With vdW-DF-cx, we obtain for Heusler GaTiNi2 [Fm-3m] a net spin moment of 0.00 μB per atom.